DFT results

Formula & Symmetry & Method & Cell volume per atom [A^3/atom] \\
\hline
Hf6Co5Ir & Immm & r2SCAN & 16 \\